Computed values

| Compound | Symmetry | System | Method | Work function [eV] |
|---|---|---|---|---|
| Y3AlSe2(0 0 1) surface | Immm | 19.0 Å film | LDA | 3.08 |
| ScHf2NiCu2Al3(0 1 0) surface | Amm2 | 22.3 Å film | r2SCAN | 3.57 |
| Sc3RhGa3Si2(10-10) surface | P-62m | 11.3 Å film | PBEsol | 3.52 |
| GdAl2Si2 | P-3m1 | (11-20) surface, 6.3 Å film | r2SCAN+SOC | 4.01 |
| HfAuN(0 1 0) surface | Pmmn | 10.1 Å film | MVS | 3.79 |
| RuRh3(1 1 0) surface | P4/mmm | 3.8 Å film | SCAN+rVV10 | 5.24 |
| Ir2CoNi(1 0 0) surface | I-4m2 | 5.4 Å film | PBEsol | 5.32 |
| Zr5MoRh4(1 1 0) surface | P4/mmm | 9.3 Å film | HSE06 | 3.91 |